formula & symmetry & method & result \\
\hline
InAl2GaAs2P2 & Pmm2 & HSE06 & theoretical density 4.099 g/cm3; average distance from each atom to its closest neighbor 2.421 Å; lattice parameter a 4.000 Å; cell parameter along the b axis 8.044 Å; c-axis length 5.669 Å; mean Ga–neighbor distance (4 nearest neighbors) 2.418 Å \\
InGaAl8P8Sb2 & C2 & r2SCAN & theoretical density 3.292 g/cm3; average distance from each atom to its closest neighbor 2.417 Å; lattice parameter a 5.652 Å; cell parameter along the b axis 28.16 Å; c-axis length 5.651 Å; interaxial angle β in the conventional cell 90.14 deg \\